Calculated properties

Compound	Space group	Functional	Remark	Energy of mixing from MgZrRh and ZnZrRh in the P4/nmm structure [meV/atom]
MgZn3Zr4Rh4	I4mm	DFT-LDA	doubtful: it includes the strain energy of another functional's geometry	-3.681